Simulation summary

* hexagonal Hf2CN [P6_3/mmc]: AM05 density of states within about 0.2 eV of the Fermi level 0.340 states/eV per atom
* rhombohedral BaRh2Cd [R-3m]: WC density of states within about 0.2 eV of the Fermi level 0.679 states/eV per atom